With phonons at Γ and the response to a field (r2SCAN+rVV10), we obtain for KGaSb4 (Pnma) (temperature: 600, bands: hse06, carriers: electrons, doping: 19) a static relative permittivity supplied to AMSET of 13.7 and an effective POP energy of 16 meV.
Calculations on KNaGa2BiSb7 (Pmn21) (temperature: 600, bands: hse06, carriers: electrons, doping: 19) with phonons at Γ and the response to a field (r2SCAN) yield a static relative permittivity supplied to AMSET of 18.7 and an effective POP energy of 10 meV.
With phonons at Γ and the response to a field (r2SCAN+U), we obtain for Cu₂BaO₂ (#141) (temperature: 900, bands: hse06, carriers: electrons, doping: 19) a static relative permittivity supplied to AMSET of 13.8 and an effective POP energy of 25 meV.
Calculations on sulvanite-type TaCu₃Te₄ (temperature: 600, bands: hse06, carriers: electrons, doping: 19) with phonons at Γ and the response to a field (r2SCAN) yield a static relative permittivity supplied to AMSET of 8.8 and an effective POP energy of 17 meV.
With phonons at Γ and the response to a field (r2SCAN), we obtain for CoPaGe (#216) (temperature: 900, bands: hse06, carriers: holes, doping: 19) a static relative permittivity supplied to AMSET of 61.5 and an effective POP energy of 18 meV.
Calculations on ZnCdAsP (#19) (temperature: 600, bands: hse06, carriers: holes, doping: 19) with phonons at Γ and the response to a field (r2SCAN) yield a static relative permittivity supplied to AMSET of 23.4 and an effective POP energy of 20 meV.
Calculations on Sc3Au3Sb4 (I-43d) (temperature: 600, bands: hse06, carriers: holes, doping: 19) with phonons at Γ and the response to a field (r2SCAN+rVV10) yield a static relative permittivity supplied to AMSET of 38.7 and an effective POP energy of 18 meV.
Calculations on AlInSb₂ (#122) (temperature: 300, bands: hse06, carriers: holes, doping: 19) with phonons at Γ and the response to a field (r2SCAN+rVV10) yield a static relative permittivity supplied to AMSET of 13.8 and an effective POP energy of 24 meV.
Calculations on HfCuTlS₃ (#62) with phonons at Γ and the response to a field (r2SCAN) yield a static relative permittivity supplied to AMSET of 23.1 and an effective POP energy of 21 meV.
Calculations on pyrite-type CdSe₂ (temperature: 600, bands: hse06, carriers: electrons, doping: 19) with phonons at Γ and the response to a field (r2SCAN+rVV10) yield a static relative permittivity supplied to AMSET of 15.5 and an effective POP energy of 18 meV.
Calculations on Au2SbAsTe2 (Cc) (temperature: 600, bands: hse06, carriers: holes, doping: 19) with phonons at Γ and the response to a field (r2SCAN+rVV10) yield a static relative permittivity supplied to AMSET of 38.6 and an effective POP energy of 13 meV.
With phonons at Γ and the response to a field (r2SCAN+rVV10), we obtain for Se₈S (#13) (temperature: 600, bands: hse06, carriers: holes, doping: 19) a static relative permittivity supplied to AMSET of 8.9 and an effective POP energy of 16 meV.